We ran HSEsol on Ga4BAs5 [I-4m2] and found that its theoretical minimum vertical band gap is 1.205 eV.
We ran HSE06 on ordered In<sub>0.375</sub>Ga<sub>0.375</sub>Al<sub>0.25</sub>N [#160] and found that its theoretical minimum vertical band gap is 1.439 eV.
We ran HSE06 on ordered HfSn<sub>0.5</sub>Ge<sub>0.5</sub>O<sub>4</sub> [#35] and found that its theoretical minimum vertical band gap is 4.359 eV and its hole effective mass (harmonic mean over directions) is 1.802 m₀.
When ordered In<sub>0.5</sub>Ga<sub>0.5</sub>S [#31] (uniaxial ε_[010] = -2.4%, ε<sub>⊥</sub> = 0) is calculated with PBEsol (remark: doubtful: it relaxed to a cell whose proportions differ from the given one's by over 8%), the theoretical minimum vertical band gap is 1.625 eV.
When NbScS<sub>4</sub> [#13] is calculated with HSE06, the theoretical minimum vertical band gap is 1.304 eV.
We ran HSE06 on GaCu<sub>2</sub>ScO<sub>4</sub> [#164] and found that its theoretical minimum vertical band gap is 3.616 eV.
Experiment gives unstrained WO3 (P21/c) a smallest direct gap of 3.5 eV (direct optical gap, photoelectrochemical). We ran QSGW on WO<sub>3</sub> (tungstic oxide) [#129] (+4.5% [001]/[110] shear strain) and found that its theoretical minimum vertical band gap is 2.367 eV.
We ran r²SCAN on In2AlGaB2P6 [P1] and found that its theoretical minimum vertical band gap is 1.016 eV.
Experimentally, unstrained ZnS (β, F-43m) has a band gap of 3.6 eV (0 K). We ran SCAN on sphalerite (zinc(II) sulfide) (biaxially strained by +1.6% in the (110) plane) and found that its theoretical minimum vertical band gap is 2.456 eV.
When marcasite-type ruthenium diarsenide is calculated with r²SCAN, the theoretical minimum vertical band gap is 0.939 eV.
When Be<sub>2</sub>Si<sub>2</sub>Bi<sub>3</sub>Sb [#5] is calculated with r²SCAN50+SOC, the theoretical minimum vertical band gap is 2.360 eV.
When rhombohedral potassium niobium oxide [#160] (+2% equibiaxial strain in (11-20), other strain components zero) is calculated with GW (G₀W₀@HSE06), the theoretical minimum vertical band gap is 5.482 eV.
When GaAl4PAs4 [Imm2] (at 6 GPa) is calculated with HSE06, the theoretical minimum vertical band gap is 2.095 eV.
We ran HSE06 on β-strontium carbodiimide and found that its theoretical minimum vertical band gap is 5.363 eV.
We ran r²SCAN on Cd2ZnSTe2 [I-4m2] and found that its theoretical minimum vertical band gap is 1.078 eV.
We ran QSGW on TlNaS [#156] and found that its theoretical minimum vertical band gap is 2.982 eV.